{"compound": "VCd3", "space_group": "Pm-3m", "method": "MS0", "remark": "doubtful: the cell isn't fully relaxed", "density of states within about 0.2 eV of the Fermi level [states/eV per atom]": 0.611, "mean Fermi velocity [10⁵ m/s]": 5.689, "spin polarisation near the Fermi level [%]": 13.71, "largest spin moment on one atom [μB]": 2.570}
{"compound": "HfPdPb", "space_group": "F-43m", "method": "PBEsol", "energy of formation [eV/atom]": -0.5}
{"compound": "cubic Rb2SiF6", "space_group": "Fm-3m, no. 225", "expt.": "refractive index 1.3534 (at 589 nm)", "method": "LDA", "mean electronic relative permittivity": 1.970, "long-wavelength refractive index (mean over directions)": 1.404, "birefringence (extraordinary less ordinary index)": 0.000}
{"compound": "orthorhombic SrCaPb", "space_group": "Pnma, no. 62", "method": "r2SCAN", "mean electron mass [m_e]": 0.26}